DFT results

Q: What does HSE06-D3(BJ)//r²SCAN+rVV10 give for the etch step *OH + *OH → *O + H2O(g) (H2O forming from OH and a neighbouring OH; once the site has reacted with 2 HF) on bare (110) surface of rutile TiO2 (A = 1.15 nm² per surface cell) (remark: not checked against measurements; other bonds change too; sensitive to the slab's thickness; the initial surface may have a lower form)?
A: The reaction energy (to the separated products, at the best site found) is 1.20 eV.

Q: What does r²SCAN+rVV10 give for the reaction HfCl4 → HfCl3* + Cl* at a full inhibitor layer of 1,2,4-triazole (bound by triazole → C2H3N3*; 3.8 per nm²) on bare Ru(0001) (1.57 nm² cell) (remark: not checked against measurements; the inhibitors move aside, over an unknown barrier)?
A: The reaction energy (from the separated reactants to the adsorbed products) is -2.39 eV.

Task: estimate the optB88-vdW//rev-vdW-DF2 result for the decomposition of surface-bound N(CH3)3 to surface-bound CH3N(CH2)CH3 and hydrogen adatom on Cu(111) (remark: not checked against measurements).
Answer: reaction energy (each species adsorbed separately) 0.81 eV

Q: What does r²SCAN+rVV10//rev-vdW-DF2 give for the reaction Ta(NH3)F5* → Ta(NH3)F4* + F* on N-terminated ε-TaN(10-11) (remark: this method puts whole depositions too far uphill)?
A: The reaction energy (each species adsorbed separately) is -1.00 eV.

Task: estimate the RPBE//rev-vdW-DF2 result for the reaction SiO* → O* + Si* on Ir(211) (remark: not checked against measurements).
Answer: reaction energy (each species adsorbed separately) -0.02 eV

Task: estimate the rev-vdW-DF2//r²SCAN+rVV10 result for the reaction O-[C4H12NSi]* + MoOCl4 → O-MoCl4(O[C4H12NSi])* at a full inhibitor layer of bis(dimethylamino)dimethylsilane (bound by SiMe2(NMe2)2 + H* → SiC4H12N* + C2H7N; 1.8 per nm²) on amorphous Al2O3 with 7.2 OH per 100 Å² of surface (slab cell with a surface area of 1.11 nm²) (remark: not checked against measurements; one patch of a glass that a learned potential made; the slab has a lower form).
Answer: reaction energy (from the separated reactants to the adsorbed products) -0.69 eV

Task: estimate the rev-vdW-DF2//r²SCAN+rVV10 result for the reaction [C4H9S]* + MoCl5 → Cl* + [C4H9S]MoCl4 at a full inhibitor layer of butanethiol (bound by BuSH + OH* → C4H9S* + H2O; 3.1 per nm²) on amorphous Ta2O5 with 4.7 OH per 100 Å² of surface (slab cell with a surface area of 1.27 nm²) (remark: not checked against measurements; one patch of a glass that a learned potential made; other bonds change too; the separated products may be too high; the slab has a lower form).
Answer: reaction energy (from the separated reactants to the separated products) -0.48 eV

Task: estimate the optB88-vdW//rev-vdW-DF2 result for the reaction C6H6* + O* → cyclo[CCHCHCHCHCH]* + OH* on Mo(111) (remark: not checked against measurements).
Answer: reaction energy (each species adsorbed separately) 0.76 eV

Task: estimate the optB88-vdW//r²SCAN+rVV10 result for the reaction Mo(C6H6)2 → C12H11Mo* + H* (by C-H scission, on the surface's metal atoms) at a full inhibitor layer of bis(dimethylamino)dimethylsilane (bound by SiMe2(NMe2)2 → SiC4H12N* + C2H6N*; 1.1 per nm²) on bare TiN(100) slab (slab cell with a surface area of 1.78 nm²) (remark: not checked against measurements; a structure isn't fully relaxed).
Answer: reaction energy (from the separated reactants to the adsorbed products) 0.80 eV

Task: estimate the r²SCAN+rVV10 result for the reaction SiCl3* → SiCl2* + Cl* (decomposition of an adsorbed fragment; the group's Cl moves to a surface Si atom that is two bonds from its site, and its Si atom bonds to a surface Si atom that is two bonds from its site) at the two atoms of one dimer (Si-SiCl3 and Si-Cl) on Si(001) 2×1 surface without co-adsorbates (lateral cell area of 2.36 nm²) (remark: not checked against measurements).
Answer: reaction energy (to the product, at the best site found) -0.76 eV

Task: estimate the RPBE//rev-vdW-DF2 result for the dissociation of adsorbed AlH2I into adsorbed AlH2 and I on the Al/Rh-terminated RhAl(110) surface (remark: this method puts whole depositions too far uphill; a bond is so stretched that an adsorbate may be little more than its pieces).
Answer: reaction energy (each species adsorbed separately) 0.05 eV

Task: estimate the rev-vdW-DF2 on r²SCAN+rVV10 geometries result for the reaction Si-O + H2 → Si-H + H-O of one molecule with one Si-O bond in amorphous SiO2 with one OH group to six Si (modelled as Si36O75H6) (at one 1.62 Å bond picked as typical, with the attacked Si bonded to 4 O, and the leaving O to 2 Si at an angle of 131° to the bond) (remark: the same calculation in r2SCAN+rVV10 missed its lab check on reaction energies; the glass is a bond-switching model).
Answer: reaction energy (from the free gas and the empty glass, negative if favourable) 1.21 eV